Simulation summary

wurtzite AlN, nitrogen–nitrogen defect pair (N_i–N_i), charge +1, spin 1/2, about C1 symmetry, nucleus: N with 1 N at 1.39 Å and 3 Al at 1.88 to 1.97 Å, 2.38 Å from the atom with the most spin by PBEsol on HSE06 geometries -> ¹⁴N Fermi contact hyperfine constant 3.63 MHz, ¹⁴N anisotropic hyperfine constant b (A∥ = a + 2b) 3.48 MHz, ¹⁴N quadrupole coupling constant e²qQ/h 4.93 MHz, spin density integrated over the atom's Voronoi cell 0.062 electrons
wurtzite GaN, lithium–iron defect pair (LiGa–FeGa), charge 0, spin 5/2, about C1 symmetry, nucleus: N with 1 Fe at 1.85 Å, 2 Ga at 1.95 to 1.96 Å and 1 Li at 2.15 Å, 1.85 Å from the atom with the most spin by r2SCAN on HSE06 geometries (remark: the ground state is unsure; may be spin-contaminated; in a test radical the isotropic part was over 25% off the all-electron value) -> ¹⁴N Fermi contact hyperfine constant 3.06 MHz, ¹⁴N anisotropic hyperfine constant b (A∥ = a + 2b) -3.16 MHz
BN [F-43m, #216], titanium replacing boron (TiB), charge -1, spin 1, about Td symmetry, nucleus: N with 4 B at 1.53 to 1.57 Å, 4.0 Å from the atom with the most spin, mean of 12 alike by hybrid DFT (HSE06) -> ¹⁴N Fermi contact hyperfine constant 1.10 MHz, ¹⁴N anisotropic hyperfine constant b (A∥ = a + 2b) 0.12 MHz, ¹⁴N quadrupole coupling constant e²qQ/h -0.57 MHz, EFG asymmetry parameter η 0.03, spin density integrated over the atom's Voronoi cell 0.003 electrons, spin-up minus spin-down s occupation in the atom's PAW sphere 0.001 electrons